First-principles data

At the DD-PBE0 on HSE06 geometries level, a substitutional Fe impurity at the Sn site (Fe_{Sn}) in rutile SnO2 (#136) (charge -1, spin 5/2, about D2h symmetry, nucleus: Sn with 6 O at 2.04 to 2.09 Å, 3.16 Å from the atom with the most spin, mean of 2 alike) (remark: the isotropic part lacks core polarization) shows an isotropic ¹¹⁹Sn hyperfine coupling constant A_iso of -11.2 MHz and an anisotropic ¹¹⁹Sn hyperfine coupling constant b (A∥ = a + 2b) of -1.02 MHz.

At the r2SCAN ΔSCF on r2SCAN+rVV10 geometries level, a surface Hf atom (bonded to 5 O, and to 2 F of the adsorbate; 0.8 Å below the adsorbate-free surface's top heavy atom) beside reacted WF6 (split into F5W (on Hf and O) and F (on Hf)) on clean (-111) face of HfO2 in the monoclinic phase (coverage 0.76 per nm²) (remark: its lab check passed, but had no case like this; its calibration, in a metal, may not carry over; other products may be lower; less sure for a transition metal in a compound) shows a Hf 4f7/2 core ionization energy (relative to the vacuum level of the surface with no adsorbate, calibrated using one experimental peak) of 22.16 eV.

According to scalar-relativistic ωB97M-V, an isolated pair of neutral C and Y atoms (lowest electronic state found, relative to the separate atoms) (remark: not checked against measurements) has an interaction energy ΔE_int at 0.125 Å of 10893.1 eV, an interaction energy ΔE_int at 0.15 Å of 7857.2 eV, an interaction energy ΔE_int at 0.2 Å of 4571.3 eV, an interaction energy ΔE_int at 0.25 Å of 2965.9 eV, an interaction energy ΔE_int at 0.3 Å of 2000.3 eV and an interaction energy ΔE_int at 0.35 Å of 1374.2 eV.

According to ωB97X-D3(BJ), the bimolecular abstraction CuCl + SiCl3 → Cu + SiCl4 in the gas phase has a reaction entropy change ΔS at 298 K and a pressure of 1 bar of -59.8 J/(mol K) and a zero-point energy difference (products minus reactants) of 3.8 kJ/mol.

At the CCSD(T)//PBE0-D3(BJ) level, the gas-phase reaction Ag(dmap) + H2O → Ag(OH) + Hdmap (dmap: 1-dimethylamino-2-propoxo) (remark: not checked against measurements) shows an enthalpy of reaction at 298 K of 45.9 kJ/mol.

According to rev-vdW-DF2//r2SCAN+rVV10, the reaction Sb2(g) → Sb2* (adsorption of a growth species) on clean Si(001)-2x1, Ge top layer (2.36 nm² cell) (remark: not checked against measurements) has an energy of adsorption (negative when energetically favourable) of -3.07 eV.

According to r2SCAN+rVV10, the band of the bend of OH bonded to two Al (the 2nd highest in wavenumber of 3 such; 2 modes per cell) at the reacting site before the step O-H* + O-HfCl3* → (O)2HfCl2* + HCl (earlier: HfCl4 binds at O-H and loses Cl as HCl) on hydroxylated α-Al2O3(0001), with 15.3 bridging OH per nm² (1.4 nm² cell) (remark: not checked against measurements) has an infrared intensity per cell for polarization perpendicular to the surface of 68 km/mol.

At the transition-state theory on optB88-vdW//r2SCAN+rVV10 level, HCOOH adsorbed on amorphous SiO2 with 4.1 OH per nm² (1.45 nm² cell) (remark: not checked against measurements; one patch of a glass that a learned potential made; the slab has a lower form) shows an Arrhenius desorption activation energy of the intact molecule at 250 °C of 0.83 eV, a log10 of the rate coefficient for molecular desorption in s⁻¹ at 150 °C of 7.4, a log10 of the rate coefficient for molecular desorption in s⁻¹ at 250 °C of 9.3, a log10 of the rate coefficient for molecular desorption in s⁻¹ at 350 °C of 10.6 and a log10 of the rate coefficient for molecular desorption in s⁻¹ at 450 °C of 11.5.

According to rev-vdW-DF2, SiHF2 adsorbate on PtSi(011) with Si termination, indexed with axes b < a < c has a net adsorbate charge (Bader partitioning of the electron density) of -0.02 e, a ΔΦ_ads at an area of 1.58 nm² per adsorbate of 0.12 eV and a highest unscaled harmonic adsorbate frequency ω_max of 2164 cm⁻¹.

According to optB88-vdW//rev-vdW-DF2, skutterudite-type NiP3 (remark: not checked against measurements) has an enthalpy of formation at 298 K from solid Ni and black phosphorus (harmonic approximation) of -0.291 eV per atom.

According to LDA, wurtzite GaN with Sc on 8.33% of the cation sites ((0001) film at +3% biaxial strain, one quasi-random Ga44Sc4N48 cell) (remark: not checked against measurements) has a static relative permittivity εr normal to c at constant strain of 10.99 and a static dielectric constant along c at fixed strain of 12.14.

At the RPBE//rev-vdW-DF2 level, the reaction Mo((CH3)3CN)2(CH3NCH2)(N(CH3)2)* → Mo((CH3)3CN)2(N(CH3)2)* + CH3NCH2* on Si-terminated tetragonal MoSi2(112) (remark: this method puts whole depositions too far uphill) shows a reaction energy with each species adsorbed separately of -1.15 eV.

At the PBEsol level, Ru2B3 (P63/mmc) (r2SCAN structure) shows a ballistic conductance per unit area across the (0001) plane of 0.346 ×10¹⁵ S/m², a ballistic conductance per unit area across the (10-10) plane of 0.503 ×10¹⁵ S/m², a ballistic conductance per unit area across the (11-20) plane of 0.537 ×10¹⁵ S/m² and a ballistic conductance per unit area across the (10-11) plane of 0.515 ×10¹⁵ S/m².

According to ωB97M-V//PBE0-D3(BJ), the gas-phase reaction Rh(allyl)(CO)2 + NH3 → Rh(NH2)(CO)2 + propene (remark: not checked against measurements; the saddle lies below the separated products; the barrier from the reactants' complex may be much higher) has a ΔH^‡ at 298 K for one step, referenced to isolated reactants of 86.5 kJ/mol, a ΔG‡ (298 K, 1 bar), one step, relative to separated reactants of 131 kJ/mol, a ΔG‡ (500 K, 1 bar), one step, relative to separated reactants of 162 kJ/mol and a ΔG‡ (700 K, 1 bar), one step, relative to separated reactants of 192 kJ/mol.

At the PBEsol ΔSCF on r2SCAN+rVV10 geometries level, a surface O atom (bonded to Cl of the adsorbate; accepting an H bond from O; 1.5 Å above the adsorbate-free surface's top heavy atom) beside reacted ClF3 (split into ClF2O (with O from the slab, on In) and F (on In)) on OH-terminated amorphous InGaZnO4 (6.9 OH nm⁻²) (coverage 0.86 per nm²) (remark: its lab check passed, but had no case like this; one small patch, and a learned potential made the glass; the surface is metastable, as it has a lower form; other products may be lower; less sure, as electrons probably drifted into a level that the hole pulls down) shows an O 1s core ionization energy (relative to the vacuum level of the surface with no adsorbate, calibrated using one experimental peak) of 537.12 eV and an O 1s relative binding energy (substrate line set to zero) of 2.48 eV.

At the optB88-vdW//rev-vdW-DF2 level, CH3NH(a) → CH3(a) + NH(a) on the copper (111) surface (remark: the same calculation in rev-vdW-DF2 missed its lab check) shows a barrier height from the adsorbed reactant to the transition state of 1.68 eV.

At the r2SCAN-D4//PBE0-D3(BJ) level, the gas-phase reaction NiF2 + H2 → NiHF + HF (remark: not checked against measurements; the saddle lies below the separated products; oxidative addition wasn't searched) shows a ΔH^‡ at 298 K for one step, referenced to isolated reactants of 68.8 kJ/mol.

At the rev-vdW-DF2 level, dissociation of adsorbed cyclo[C(CC)CHCHCCHCH] into cyclo[C(CC)CCHCCHCH]* and H* on Ru(10-11) (remark: this method missed its lab check) shows a barrier height from the adsorbed reactant to the transition state of 0.78 eV.

According to r2SCAN-D4//PBE0-D3(BJ), the gas-phase reaction Si(SiMe3)(NMe2)3 → Si(NMe2)3 + SiMe3 has a bond dissociation enthalpy at 298 K of 296.8 kJ/mol.

At the r2SCAN+rVV10 level, the etch step (*N)2(*NH)Si(NH2) + HF(g) + NH3(g) → (*N)(*NH)SiF(NH2) + *NH + NH3(g) (HF breaking the Si-N back bond (to *N), with NH3 as the proton's relay) on β-Si3N4(0001) surface with 6.0 NH2 and 6.0 NH groups per nm² (1.50 nm² cell) shows a zero-point vibrational energy correction to the barrier from the adsorbed state of 0.03 eV, a zero-point correction to the apparent activation barrier, measured from the separated reactants of 0.21 eV and a zero-point correction to the joint adsorption energy of both molecules before they react of 0.18 eV.

At the optB88-vdW//rev-vdW-DF2 level, SiH3SiH2 adsorbed on Rh(111) precovered with 9.9 Si per nm² (1.01 nm² cell) (remark: the same calculation in rev-vdW-DF2 missed its lab check on clean surfaces) shows a formation energy (reference species: SiH4(g), H2(g)) of -0.89 eV.

At the PW6B95-D3(BJ)//ωB97X-D3(BJ) level, the reactant complex of the gas-phase reaction MoO2Br2 + SiF(OH)(OSiH3)2 → MoO2(OSiF(OSiH3)2)Br + HBr (singlet; second reactant: a molecular model of a silanol beside a fluoride; surface modeled: silica) (remark: not checked against measurements) shows a relative enthalpy at 298 K (vs. separated reactants) of -47.8 kJ/mol.

At the rev-vdW-DF2 level, the reaction Al(CH3CH(CH2)CH3)(CH3)* → Al(CH3CH(CH2)CH3)* + CH3* on Al-terminated γ-TiAl(110) shows an Al-C bond length in the transition state (breaking bond) of 2.40 Å, a rigid-slab imaginary frequency at the first-order saddle point, given as a positive number of 1 cm⁻¹, a total net Bader charge of the adsorbed species in the TS geometry of -0.67 e and a ZPE(TS) − ZPE(reactant state) of 0.00 eV.

At the r2SCAN molecular dynamics level, the C recoil in SiC (#216) (bonded to 4 Si, 184-atom cell at 0 K, kicked about 3° off [100], 52° from pointing at a bonded neighbour, on a line that passes 0.2 Å from the C atom 4.3 Å ahead, one trajectory after a recoil of 18.8 eV) shows a PKA kinetic energy at t = 2.59 fs of 16.53 eV, a PKA kinetic energy at t = 3.24 fs of 15.45 eV, a PKA kinetic energy at t = 5.26 fs of 11.94 eV, a PKA kinetic energy at t = 7.49 fs of 8.89 eV, a PKA kinetic energy at t = 10.99 fs of 6.73 eV and a PKA kinetic energy at t = 16.26 fs of 4.85 eV.

At the r2SCAN level, lutetium-doped tetragonal ZrO2 (space group P42/nmc) with Lu on 6.25% of its cation sites and compensating vacancies on 1.56% of its O sites (clamped to the polar phase's (111) plane at -2% biaxial strain, in its own lowest orientation, one quasi-random Zr30Lu2O63 cell) (remark: not checked against measurements; the tetragonal cell is distorted, and is tetragonal only on average) shows a mean optical dielectric constant of 4.98.

At the ωB97M-V//r2SCAN+rVV10 level, NH3 adsorbed on zinc-blende ZnS(110), with one H2S for each top Zn, a third of them split into SH and H (coverage 0.82 per nm², intact) (remark: not checked against measurements; the surface is metastable, as it has a lower form; at best metastable, as a reacted form is lower in r2SCAN+rVV10) shows an adsorption energy (negative if bound) of -0.38 eV.

According to PBEsol, wurtzite GaN with 8.33% B on the cation sublattice ((0001) film at -1% biaxial strain, one quasi-random Ga44B4N48 cell) (remark: the same calculation in r2SCAN+rVV10 missed its lab check) has an ε∞ (E ⊥ c) of 5.73 and an optical dielectric constant along the c-axis of 6.02.

According to CCSD(T)//PBE0-D3(BJ), the gas-phase reaction CoCl2(tmeda) + H2O → CoCl(OH)(tmeda) + HCl (tmeda: tetramethylethylenediamine) (remark: not checked against measurements) has an enthalpy of reaction at 298 K of 94.7 kJ/mol.

At the r2SCAN+rVV10 level, the reaction [C5H7O2]* + Hf(NMe2)4 → NMe2* + [C5H7O2]Hf(NMe2)3* (Hf(NMe2)4 = tetrakis(dimethylamido)hafnium) at a full inhibitor layer of acetylacetone (enol) (bound by Hacac + OH* → C5H7O2* + H2O; 3.1 per nm²) on amorphous Ta2O5 surface with an OH density of 4.7 nm⁻² (1.27 nm² cell) (remark: an unconfirmed saddle; one patch of a glass that a learned potential made; the slab has a lower form) shows a Hf–O distance between the reacting atoms in the transition state of 2.18 Å, a N–Ta distance between the reacting atoms in the transition state of 2.05 Å, a Hf–N distance between the reacting atoms in the transition state of 2.80 Å and an O–Ta distance between the reacting atoms in the transition state of 3.39 Å.

At the r2SCAN level, h-BN-like GaN with 20.8% Sc substitution on the cation sublattice, layers constrained to be planar (stress-free, one quasi-random Ga38Sc10N48 cell) (remark: not checked against measurements) shows an energy relative to the wurtzite phase of 313.9 meV per formula unit.

At the r2SCAN-D4//ωB97X-D3(BJ) level, e + W(CO)5(NH3) → NH3 + W(CO)5+ + 2e (dissociative ionization, gas phase) (remark: not checked against measurements) shows a thermodynamic energy threshold E_thr at 0 K of 9.97 eV.

According to PBE0-D3(BJ)//ωB97X-D3(BJ), homolytic cleavage of the Ir–O bond in gaseous IrO (remark: not checked against measurements; includes a large, rough spin-orbit shift; a ground state's spin is unsure) has a bond dissociation energy (BDE) at 0 K of 4.57 eV.